DFT results

Crystal & Symmetry & Case & Functional & Result \\
\hline
Ti4InN2S & P-6m2 & neutral Ti vacancy (site 2 of 2), 32-atom cell & r2SCAN+rVV10 & DOS within ~0.4 eV of E_F 0.458 states/eV per atom \\
Ca-Au-Zn compound Ca6AuZn5 & C2/m, monoclinic & aluminum substitutional on zinc (next to 8 Ca), 1 out of 15 & HSE06 & DOS within ~0.4 eV of E_F 0.509 states/eV per atom \\
Pt-Al compound Pt2Al3 & P-3m1, trigonal & - & AM05 & DOS within ~0.4 eV of E_F 0.191 states/eV per atom \\
Ta-V-Sn compound Ta2V3Sn & P6_3/mmc, hexagonal & gallium substitutional on tin, Ga doping level: 16.7% & MS-PBEl & DOS within ~0.4 eV of E_F 1.103 states/eV per atom \\
Pt-Ni-Al compound PtNi2Al3 & P4/mmm, tetragonal & gallium substitutional on aluminum (14-fold site), 1 out of 12 & r2SCAN+SOC & DOS within ~0.4 eV of E_F 0.394 states/eV per atom \\
Ta-Nb-Mo compound TaNb2Mo5 & I4/mmm, tetragonal & zirconium substitutional on niobium, 1 out of 8 & PBEsol & DOS within ~0.4 eV of E_F 0.603 states/eV per atom \\
Zr-In compound ZrIn6 & Fm-3m, cubic & neutral indium vacancy, 28 atoms per supercell & HSE12s & DOS within ~0.4 eV of E_F 0.443 states/eV per atom \\
barium titanium tantalum oxide Ba2TiTaO6 & Fm-3m, cubic & neutral barium vacancy, 40 atoms per supercell & HSE06 & DOS within ~0.4 eV of E_F 0.168 states/eV per atom \\
YScAl4 & F-43m & Zr substituting for Sc, 1 in 8 & HSE06 & DOS within ~0.4 eV of E_F 0.412 states/eV per atom \\
Ba-Sr-Ga-Al compound Ba4SrGaAl5 & P-6m2, hexagonal & neutral gallium vacancy, 44 atoms per supercell & r2SCAN & DOS within ~0.4 eV of E_F 0.561 states/eV per atom \\
TiCu2Al4 & R3m & Sc substituting for Ti, 1 in 4 & r2SCAN & DOS within ~0.4 eV of E_F 0.467 states/eV per atom \\
Pd-In compound PdIn & Pm-3m, cubic & manganese substitutional on indium, 1 out of 16 & r2SCAN+rVV10 & DOS within ~0.4 eV of E_F 0.319 states/eV per atom; spin polarization P close to the Fermi level -3.38 %; net spin magnetisation per cell 4.748 μB; maximum site-projected spin moment 4.410 μB \\